{"formula": "Na2Nb3F9", "sg": "C2/m", "xc": "r2SCAN", "per-atom electron population of the occupied Nb(4d) states": 3.2, "Nb 4d-band center vs. VBM (occupied states) [eV]": -3.28, "per-atom electron population of the occupied F(2p) states": 5.6, "F 2p-band center vs. VBM (occupied states) [eV]": -6.47}
{"formula": "KPbMgCl6", "sg": "P-31c", "xc": "r2SCAN+rVV10", "electron DOS mass mde [m₀]": 11, "Nc at room temperature [cm⁻³]": 8.6e+20, "separation between the lowest conduction band and the next one of the same spin [eV]": 0.00, "hole eff. mass [m₀]": 22, "effective hole mass for density of states calculations [m₀]": 14, "valence band effective density of states Nv at room temperature [cm⁻³]": 1.3e+21}
{"formula": "VRhIr2", "sg": "Cmcm", "xc": "r2SCAN", "plasma energy [eV]": 4.82, "√⟨v_F²⟩ [×10⁵ m/s]": 5.50, "resistivity–mean free path product (ρλ) [×10⁻¹⁶ Ω m²]": 12.2, "ħω_p,min [eV]": 4.52, "largest principal plasma frequency [eV]": 5.25, "ρλ product along the best axis [×10⁻¹⁶ Ω m²]": 9.93}
{"formula": "In15GaBi4", "sg": "P4/mmm", "xc": "r2SCAN+rVV10", "maximum ρλ over the transport axes [×10⁻¹⁶ Ω m²]": 13.6}
{"formula": "Mg2Hf2Rh3", "sg": "R-3m", "xc": "r2SCAN", "unscreened Drude ħω_p [eV]": 4.22, "smallest principal Drude plasma energy ħω_p [eV]": 3.19, "ħω of the lowest plasmon [eV]": 13.15, "solar-weighted absorptance of an optically thick sample [%]": 44, "visible light transmittance of a 10 nm film [%]": 28, "width of the hyperbolic region [eV]": 0.00}
{"formula": "FeAmTeO6", "sg": "P-31c", "xc": "HSE06", "calculated Eg [eV]": 2.73}
{"formula": "Sc5Pd6Zn", "sg": "Immm", "xc": "r2SCAN", "reflection dip wavelength λ_dip [nm]": 410, "reflectivity at the dip wavelength [%]": 27}
{"formula": "Nb2PtSn", "sg": "P4/mmm", "xc": "r2SCAN", "PDOS(EF) of niobium 4d orbitals per eV per atom of Nb": 0.89, "PDOS(EF) of platinum 5d orbitals per eV per atom of Pt": 0.42, "PDOS(EF) of tin 5s orbitals per eV per atom of Sn": 0.008, "PDOS(EF) of tin 5p orbitals per eV per atom of Sn": 0.18}
{"formula": "CuZnTe2", "sg": "R3m", "xc": "r2SCAN+rVV10", "D(EF) with spin-orbit interaction [per eV per atom]": 0.47}
{"formula": "K2Ag2PuTe4", "sg": "C2/m", "xc": "r2SCAN+rVV10", "Pu-projected spin moment magnitude from a calculation with spin-orbit coupling [μ_B]": 4.45}
{"formula": "V3CrMn2", "sg": "P4/mmm", "xc": "r2SCAN", "zz component of the Cr electric-field-gradient tensor in its principal axis system [×10²¹ V/m²]": 2.06, "EFG asymmetry (Cr)": 0.00, "Cr quadrupolar coupling magnitude [MHz]": 7.48, "position of the highest-frequency peak in the chromium NQR spectrum [MHz]": 3.74, "zz component of the Mn electric-field-gradient tensor in its principal axis system [×10²¹ V/m²]": -1.01, "EFG asymmetry (Mn)": 0.00}
{"formula": "BaIrP", "sg": "Cmce", "xc": "r2SCAN", "zz component of the Ba electric-field-gradient tensor in its principal axis system [×10²¹ V/m²]": -3.30, "EFG asymmetry (Ba)": 0.69, "Ba quadrupolar coupling magnitude [MHz]": 18.8, "position of the highest-frequency peak in the barium NQR spectrum [MHz]": 10.1, "zz component of the P electric-field-gradient tensor in its principal axis system [×10²¹ V/m²]": 6.56, "EFG asymmetry (P)": 0.79}
{"formula": "Pd8GaSn2", "sg": "Immm", "xc": "r2SCAN", "shortest Pd–Ga bond length [Å]": 2.46, "shortest Pd–Sn bond length [Å]": 2.71, "nearest-neighbour Pd–Pd distance [Å]": 2.75}
{"formula": "AgCu3Mn4O12", "sg": "Im-3", "xc": "HSE06", "calculated Eg [eV]": 0.36}
{"formula": "ZnPdF4", "sg": "C2/c", "xc": "r2SCAN", "band gap pressure coefficient [meV/GPa]": 14.9, "calculated volumetric deformation potential of the energy gap [eV]": -1.40, "fractional change in magnetic moment per fractional change in volume": 0.01, "bulk modulus B [GPa]": 93.8}
{"formula": "PdAl7", "sg": "Cmcm", "xc": "r2SCAN", "average atomic basin volume of palladium from Bader analysis [Å^3]": 25.1, "average atomic basin volume of aluminum from Bader analysis [Å^3]": 14.3}